Q: What does PET-OMat-S (machine-learned potential) give for La3GeN [#127]?
A: The VRH shear modulus G is 31.26 GPa, the Hill-averaged Young's modulus is 81.67 GPa, the c11 is 110.1 GPa, the c12 is 52.85 GPa, the c13 is 44.88 GPa and the c33 is 127.9 GPa.

Task: estimate the r²SCAN result for the (110) surface of AuBi [Fm-3m] (14.4 Å film).
Answer: average nearest-neighbor distance 2.888 angstrom, height difference between the highest and lowest nuclei in the film 12.33 angstrom and shortest interatomic distance d_min 2.825 angstrom

Q: What does DD-r2SCANH give for the Sb_P defect (site 2 of 2) in CaP [#189] (1 out of 36)?
A: The calculated largest spacing between adjacent energy levels near the Fermi level is 1.273 eV and the calculated HOMO-LUMO energy gap ΔE_HL is 1.273 eV.

Task: estimate the r²SCAN result for Y2Zn2Al [#127].
Answer: formation enthalpy -0.45 eV/atom

Q: What does SevenNet-l3i5 (machine-learned potential) give for Ni3Te2Se4 [#12] (remark: without LO-TO splitting)?
A: The top zone-centre optical mode is 227 1/cm.

Task: estimate the OFR2 result for the Ni2Se3 (10-11) surface [#167] (film thickness 10.0 Å).
Answer: density of states within about 0.2 eV of the Fermi energy 0.595 states/eV per atom

Q: What does PET-OMAD-S (machine-learned potential) give for W6Nb5MoPt4 [#121] (remark: doubtful: it relaxed to a cell whose proportions differ from the given one's by over 8%)?
A: The polycrystalline transverse sound velocity is 2.166 km/s and the Debye temperature from elastic constants is 288.4 K.

Task: estimate the r2SCAN+D3(BJ) result for ordered Hf0.5Zr0.5Cl4 [#3].
Answer: calculated bandgap energy 4.00 eV